Simulation summary

When a defect pair of a carbon dopant on a nitrogen site and a carbon dopant on a nitrogen site in disilicon dinitride oxide (Si2N2O) (space group Cmc2_1) (in its lowest form at each charge) is calculated with HSE (remark: the supercell may bias an open shell's anisotropy; not checked against measurements), the thermodynamic transition level ε(+2/0) relative to the valence band maximum at a hydrostatic volumetric strain of -1.5% is 0.631 eV, the thermodynamic transition level ε(+2/0) relative to the valence band maximum at a hydrostatic volumetric strain of +1.5% is 0.561 eV, the (+2/0) charge transition level above the VBM at -2% biaxial strain in the (001) plane is 0.831 eV, the (+2/0) charge transition level above the VBM at +2% biaxial strain in the (001) plane is 0.435 eV, the defect level E(+2/0) − E_v, uniaxially stressed along [100] to -1% strain is 0.583 eV and the defect level E(+2/0) − E_v, uniaxially stressed along [100] to +1% strain is 0.598 eV.
When Pt on Si's site next to interstitial F in diamond cubic Si (space group Fd-3m) (in its lowest form at each charge) is calculated with HSE (remark: a charge isn't stable at this strain), the thermodynamic transition level ε(+1/0) relative to the valence band maximum at a hydrostatic volumetric strain of -1.5% is 0.728 eV, the defect level (+1/0) above E_v with -2% biaxial strain in the (001) plane, in the energetically preferred orientation is 0.494 eV and the ε(+1/0) − E_VBM for the lowest-energy orientation under [110] uniaxial stress at -1% strain is 0.639 eV.